Computed values

gas-phase protonolysis Ir(hfac)(CO)₂ + HI → IrI(CO)₂ + Hhfac, Hhfac: hexafluoroacetylacetone (enol), hfac: hexafluoroacetylacetonate
functional: ωB97X-D3(BJ)
singlet TS entropy with respect to the isolated reactants (step 2 of 2, 298 K, 1 bar): -145.6 J/(mol K)
vibrational zero-point term in H(TS) − H(separated reactants) for elementary step 2 of 2 along the singlet route: 5.2 kJ mol⁻¹

GeSe in the amorphous state, reaction Ge-Ge + H2S → Ge-SH + H-Ge of one molecule with one Ge-Ge bond, lowest-lying among such bonds considered
functional: rev-vdW-DF2 on r2SCAN+rVV10 geometries
remark: barely checked against measurements; a learned potential made the glass; probably about 0.2 eV too low, to judge by coupled cluster on molecules; includes a lasting rearrangement of the glass
saddle-point energy (isolated molecule + pristine glass taken as zero): 0.72 eV

ZnO(0001) (wurtzite, hydroxylated, 5.6 bridging OH/nm²), I atom (bonded to Zn of the surface; accepting an H bond from O; one of 2 alike) of reacted SiH2I2 (split into SiH2 (on O) and 2 × I (on Zn)), adsorbate coverage of 0.92 per nm²
functional: PBEsol ΔSCF on r2SCAN+rVV10 geometries
remark: its lab check passed, but had no case like this; the slab has an unscreened polarization field; the slab's own field lowers the top's lines by roughly 0.2 eV against the substrate's; other products may be lower
I 3d5/2 BE (vs. E_vac of the adsorbate-free surface, one-point calibration to experiment): 622.63 eV

rutile SnO₂, scandium on the tin site (Sc_Sn), charge 0, spin 1/2, about Cs symmetry, nucleus: O with 2 Sn at 2.03 to 2.05 Å and 1 Sc at 2.09 Å, 2.95 Å from the atom with the most spin, mean of 2 alike
functional: r2SCAN on HSE06 geometries
e²qQ/h for ¹⁷O: 4.37 MHz
Voronoi atomic spin population ρ: 0.042 electrons

amorphous oxide of Ga and Zn in the atomic ratio 2:1, Ga atom (neighbours O at 1.89, 1.95, 1.95 and 2.03 Å; H at 1.62 Å; nearest metal Ga at 2.76 Å; 1.62 Å from the defect) at an O vacancy holding two H (charge 0; as two H on metals; the missing O was bonded to 2 Ga and 2 Zn; nearest metals Ga at 2.2 Å, Ga at 2.4 Å, Zn at 2.5 Å, Zn at 2.6 Å and Ga at 3.6 Å)
functional: DFT (r2SCAN)
remark: such values missed their lab check; a learned potential made the glass; the sign means little, as η is near 1
gallium-71 quadrupolar coupling C_Q: -21.4 MHz
EFG asymmetry parameter η: 0.95

hydroxylated bixbyite In2O3(111), with 3.4 bridging OH per nm², N atom (in C4H13N2OSn; bonded to 2 C and Sn, and to In of the surface) of the adsorbed product of the step O-Sn(NMe2)3* + H2O → O-Sn(NMe2)2(OH)* + HNMe2 (earlier: Sn(NMe2)4 binds at O-H and loses NMe2 as HNMe2), coverage 0.56 per nm²
functional: r2SCAN ΔSCF on r2SCAN+rVV10 geometries
remark: not checked against measurements; the product may have lower forms
N 1s core-level shift relative to N bonded to 2 C and Sn in gas-phase Sn(NMe2)4: -0.80 eV
initial-state contribution to the N 1s core-level shift relative to N bonded to 2 C and Sn in gas-phase Sn(NMe2)4: 0.42 eV
screening contribution to the N 1s binding-energy shift relative to N bonded to 2 C and Sn in tetrakis(dimethylamido)tin vapour: -1.22 eV

InGaZnO₄ in the amorphous state, H atom (neighbours Zn at 1.69 Å (which has 3 O), Zn at 1.77 Å (3 O); nearest O at 2.63 and 2.79 Å) at an O vacancy holding one H (charge 0; as H on metal; the missing O was bonded to 1 Ga and 3 Zn; nearest metals Zn at 1.7 Å, Zn at 1.9 Å, Ga at 2.1 Å, Zn at 2.2 Å and In at 3.4 Å)
functional: HSE06 on r2SCAN geometries
remark: a learned potential made the glass; it may ionize in a larger cell; this form is never the stable one in HSE06
N_s↑ − N_s↓ in the atom's PAW sphere: 0.059 electrons

AlN [P63mc], ordered alloy with Sn on 1 of 8 Al sites, wurtzite structure, neutral Al7SnN8 cell of symmetry Cm, in tension along [0001], other stresses relaxed
functional: DFT (r2SCAN)
remark: the cell distorts with no load, and only one orientation of that was followed
tensile stress (true) at 11.9% extension: 29.5 GPa
tensile stress (true) at 12.5% extension: 29.2 GPa